First-principles data

| compound | symmetry | system | theory | remark | result |
|---|---|---|---|---|---|
| clean (0001) surface of ruthenium | - | C atom (bonded to N and 3 C) of intact adsorbed tBuNH2, θ = 0.99 nm⁻² | r2SCAN on r2SCAN+rVV10 geometries | - | C Bader charge (ground state) 0.35 e; Bader atomic charge q(C) in the core-hole final state, hole charge counted -0.73 e; screening electrons gained by the adsorbate with the core hole (Bader count, which overstates charge transfer) 0.41 |
| amorphous SiO₂ with 4.1 OH/nm² | - | reaction [CH3O3S]* + HfCp(NMe2)3 → NMe2* + [CH3O3S]Hf(C5H5)(NMe2)2 (HfCp(NMe2)3 = (cyclopentadienyl)tris(dimethylamido)hafnium) at a full inhibitor layer of methanesulfonic acid (bound by MeSO3H + OH* → CH3SO3* + H2O; 3.4 per nm²), 1.45 nm² slab cell, gas phase at 10 Pa | transition-state theory on r2SCAN+rVV10 | not checked against measurements; an unconfirmed saddle; one patch of a glass that a learned potential made; the slab has a lower form; with estimated vibrations | log10 of the site-normalised net rate (s⁻¹) at 150 °C, parallel reactions not considered -13.4; log10 of the site-normalised net rate (s⁻¹) at 250 °C, parallel reactions not considered -11.8; log10 of the site-normalised net rate (s⁻¹) at 350 °C, parallel reactions not considered -10.7 |
| the gas-phase dissociative electron attachment e⁻ + CMe → C + CH3⁻ | - | - | ωB97M-V//ωB97X-D3(BJ) | not checked against measurements | thermochemical threshold at 0 K 3.74 eV |
| hydroxyl-covered hexagonal La₂O₃(0001) bearing 10.0 OH groups per square nanometer | - | surface O atom (bonded to H and 2 La; accepting an H bond from O; level with the surface's top heavy atom) | HSE06 ΔSCF on r2SCAN+rVV10 geometries | its lab check passed, but had no case like this; one of several forms of this termination; the surface is metastable, as it has a lower form; a little less sure, as it converged slowly | O 1s BE (vs. E_vac, one-point calibration to experiment) 534.12 eV |
| O-vacancy defect near the interface of an amorphous HfO₂ film on amorphous In₂O₃ | - | 0.3 Å into the amorphous In2O3 from interface 2, total charge 0, reaction: the O vacancy + H2 → 2 H on its cations | DFT (r2SCAN) | one path at one site in one model; an end point may not be fully relaxed; only H's modes are counted; not checked against measurements | ZPE correction to the forward barrier (H) -0.159 eV; ZPE(TS) − ZPE(initial state), D isotope -0.112 eV; zero-point energy correction to the reverse barrier for hydrogen -0.077 eV; ΔE_ZPE,rev (D) -0.055 eV; change in reaction energy due to zero-point energy, for hydrogen -0.081 eV; ΔZPE of reaction for D -0.058 eV |
| coherent epitaxial Pd layer on the clean WC(0001) surface with W as the outermost substrate layer | - | film thickness of 2 monolayers | r2SCAN+rVV10 | - | WF 5.30 eV; shortest bond from the contact layer to a substrate W atom 2.68 Å; net Bader charge per atom of the first layer -0.30 e; layer-resolved Hirshfeld spin moment per atom of the top layer, absolute value 0.00 Bohr magnetons; d-band center of the top layer relative to the Fermi level -1.52 eV |
| a 4-atom Co cluster on bare β-Mo2N(001) | - | unreacted with the surface | RPBE | the same calculation in r2SCAN+rVV10 missed its lab check; rests on an intact structure that is metastable against reacting with the surface | energy of the heaped or upright form less the flat-lying form 0.83 eV |
| HfCl4 adsorbed on β-Si3N4(0001) with 6.0 Cl and 6.0 NH per nm² | - | coverage 0.67 per nm², intact | ωB97M-V//r2SCAN+rVV10 | not checked against measurements | electronic adsorption energy ΔE_ads, exothermic negative -0.38 eV |
| a-InGaZnO (In:Ga:Zn = 1:1:2) | - | O atom (bonded to 1 In, 1 Ga and 1 Zn; 3.79 Å from the defect) at interstitial H (charge +1; as a hydroxyl; nearest metals Ga at 2.4 Å, Zn at 2.5 Å, Ga at 3.2 Å, In at 3.3 Å and In at 3.6 Å) | LAK on r2SCAN geometries | such values missed their lab check; a learned potential made the glass | ¹⁷O QCC (C_Q) 3.63 MHz |
| wurtzite gallium nitride | P6₃mc | interstitial iridium atom, most stable configuration of each charge state | DD-r2SCAN | not checked against measurements | algebraically smallest eigenvalue of Pij, the elastic dipole tensor, in the 0 charge state (positive if the crystal expands) 25.2 eV; second-largest principal component of the elastic dipole tensor for charge state 0 (positive if the defect expands the lattice) 28.9 eV; largest principal value of the elastic dipole tensor in charge state 0 (positive for lattice expansion) 34.6 eV |
| layered hexagonal Al₀.₆₇Sc₀.₃₃N (layers constrained to be planar) doped with 6.25% Be on the cation sublattice and charge-compensated by 2.08% vacancies on the N sublattice | - | unstressed, disorder represented by a single Al₂₉Sc₁₆Be₃N₄₇ quasirandom cell | r2SCAN+rVV10 | - | effective coordination number of N 4.4; mean bond length around N 1.992 Å |
| single Mo adatom on the Al(100) surface | - | - | r2SCAN+rVV10 | the adatom is metastable, as it's lower once it enters or rearranges the surface; functionals disagree on its spin | adatom–surface-atom exchange energy -1.698 eV |
| zinc-blende GaAs | F-43m | interstitial O | DD-RSH-CAM | a lower state may be missing; a further charge may be stable; this method missed its lab check | q_max (stable charge states) 0.00 e; lowest thermodynamically stable charge state -2 e |
| dissociation of adsorbed SiH₃I into SiH₃* and I* on Si-terminated NiSi₂(111) | - | - | optB88-vdW//rev-vdW-DF2 | not checked against measurements | ΔE_rxn (species adsorbed separately) -0.99 eV |
| the gas-phase dissociation RhCp(C2H4)2⁺ → RhCp(C2H4)⁺ + C2H4 | - | - | ωB97M-V//ωB97X-D3(BJ) | not checked against measurements | dissociation energy D_0 1.40 eV |
| diamond cubic Si | Fd-3m | Al on Si's site next to Au on Si's site, charge +1, spin 1/2, about Cs symmetry, nucleus: Si with 4 Si at 2.35 to 2.36 Å, 3.77 Å from the atom with the most spin | hybrid DFT (HSE06) | - | net unpaired spin inside the atomic Voronoi polyhedron 0.021 electrons; PAW-sphere s spin population of the atom 0.001 electrons; p-projected spin magnetization within the atom's PAW sphere 0.009 electrons; d-projected spin magnetization within the atom's PAW sphere 0.001 electrons |
| gas-phase reaction MoOCl4 + Si(OCH3)(OSiH3)3 → MoO(CH3O)Cl3 + SiCl(OSiH3)3 | - | second reactant: a molecular model of a methoxy group; surface modeled: silica | transition-state theory with Eckart tunneling on PW6B95-D3(BJ)//ωB97X-D3(BJ) | not checked against measurements | log₁₀[k∞(100 °C)/(cm³ molec⁻¹ s⁻¹)] -23.5; log₁₀[k∞(200 °C)/(cm³ molec⁻¹ s⁻¹)] -22.2; log₁₀[k∞(300 °C)/(cm³ molec⁻¹ s⁻¹)] -21.3; log₁₀[k∞(400 °C)/(cm³ molec⁻¹ s⁻¹)] -20.6 |
| bare tungsten(110) | - | bis(ethylcyclopentadienyl)ruthenium adsorbed on a full inhibitor layer of acetic acid (bound by AcOH → C2H3O2* + ½ H2; 7.4 per nm²), 1.48 nm² supercell | r2SCAN+rVV10 | - | d_min(H_molecule–O_inhibitor) 2.57 Å; Ru height of the precursor above the pristine layer's top heavy atom 4.8 Å; total Bader charge of the adsorbed molecule 0.00 e |
| amorphous Al2O3 with 7.2 OH per nm² | - | C atom (in C3H7Cl2Si; bonded to 2 H, C and Si) of reacted Si(nPr)Cl3 (split into C3H7Cl2Si (on O) and Cl (with no bond to the surface)), coverage 0.90 per nm² | r2SCAN ΔSCF on r2SCAN+rVV10 geometries | not checked against measurements; one small patch, and a learned potential made the glass; the surface is metastable, as it has a lower form; other products may be lower | core-level C 1s binding-energy shift (relative to C bonded to 2 H, C and Si in gaseous Si(nPr)Cl3) -0.97 eV; initial-state part of the C 1s shift (relative to C bonded to 2 H, C and Si in gaseous Si(nPr)Cl3) -0.31 eV; final-state (screening) part of the C 1s shift (relative to C bonded to 2 H, C and Si in gaseous Si(nPr)Cl3) -0.66 eV |
| one Cr atom on a perfect, vacancy-free 1T-HfSe₂ ML sheet (freestanding) | - | - | r2SCAN+rVV10 | this method missed its lab check; may not be converged | relative energy of the permeation transition state (reference: isolated atom) 0.58 eV; ETS for penetration vs. bulk Cr 4.33 eV |
| interstitial H in a-InGaZnO₄ cooled at a rate of 270 K ps⁻¹ | - | simulation cell of 168 atoms, sample ID 2 | HSE06 (relaxed in HSE06) + transition-state theory with r2SCAN prefactors | a learned potential made the glass; the activation energy is too high, to judge by measurements | log10 of the effective defect diffusivity in cm²/s at 200 °C, Fermi level at the conduction band minimum, including trapping at charge -1 -17.7; log10 of the effective defect diffusivity in cm²/s at 400 °C, Fermi level at the conduction band minimum, including trapping at charge -1 -12.7 |
| interstitial H near the interface of monoclinic HfO2(001) on amorphous SiO2 | - | 3.2 Å into the amorphous SiO2 from interface 2, bonded to 1 O at charge +1, bonded to 1 Si at charge -1 | HISS | one site in one model; shallow levels aren't counted; its depth differs with its charge | favoured charge state with the Fermi level at the valence band edge of monoclinic HfO₂ 1 e; thermodynamically stable charge q with EF at EC of monoclinic HfO₂ -1 e |
| SiCl₄ on an unpassivated rutile TiO₂(110) surface | - | coverage 0.87 per nm², reacted: split into SiCl3 (on O and Ti) and Cl (on Ti), 1 Si-Cl bond opened | RPBE-D3//r2SCAN+rVV10 | not checked against measurements; depends on the slab's thickness; other products may be lower | ΔE_ads, reactive, from the gas phase (exothermic < 0) -1.71 eV |
| transition state in the aqueous cleavage of the Si-H bond of Si(OSiH3)3-H (a cluster model of silicon's native oxide) by HCl | - | 3 further explicit waters, etchant at 1 mol/L, its parts already together, direct path with no adduct; at this point: Si-Cl forms, Si-H breaks and 2 H transfers | B3LYP-D4/C-PCM | - | length of the Si–H bond to the leaving group 1.686 Å; imaginary-mode frequency νi (magnitude) 633 cm-1; d(Si–Cl) of the forming bond 2.290 Å; forming bond–leaving group bond angle 175 ° |